Computed values

Ag4(SO4)Te (P213); r2SCAN meta-GGA; volumetric mass density 6.51 g/cc; decomposition energy (negative if stable) -13 meV atom⁻¹; cohesive energy of the solid 3.56 eV atom⁻¹
Zn2AuGaO4 (I-42m); r2SCAN meta-GGA; volumetric mass density 7.53 g/cc; decomposition energy (negative if stable) 238 meV atom⁻¹; cohesive energy of the solid 3.85 eV atom⁻¹
(110)-oriented zinc-blende cobalt mononitride surface, no spin; r2SCAN meta-GGA; surface energy γ 1.40 J/m^2
(112)-oriented Li2Pd3Cu3 surface (Pmmm); the study of adsorption in BEEF-vdW (on RPBE's structures); BEEF-vdW ensemble spread of the H* binding energy 0.09 eV; BEEF-vdW ensemble spread in ΔE_ads(CO) 0.19 eV; BEEF-vdW ensemble uncertainty in the adsorption energy difference between H and CO 0.15 eV
V3SiC (Cmcm), dilute Au solute; r2SCAN meta-GGA; enthalpy of solution of Au substituting for Si 0.64 eV; E_sol(Au_Si) at the solubility limit 0.73 eV; relaxation volume of Au on the Si site 6.9 Å³
Y11OsF36 (P1); HSE06 hybrid DFT; calculated band gap E_g 3.87 eV
PbGeS3 (P21/c); r2SCAN+rVV10; E_f(V_S) at the surface 1.65 eV
Tl2HfTe3 (P21/m); r2SCAN meta-GGA (remark: another defect is cheaper); lowest E_f (antisite pair) 1.70 eV